Crystal & System & Theory & Remark & Infrared intensity gained (per cell, as that of one line of the same height) [km/mol] \\
\hline
clean Si(001)-2×1 & gain peak (mostly the Si-H stretch of SiH bonded to three Si) in the infrared difference spectrum (after less before, reacting groups only, field normal to the surface, 20 cm-1 line width) of the step NH3(g) → NH2* + H* (at the two atoms of one dimer (bare Si and bare Si)), 2.4 nm² cell & r2SCAN+rVV10 & not checked against measurements; this method's intensities are noisy on Si and Ge, and weak ones by twofold or more; the product may have lower forms & 14 \\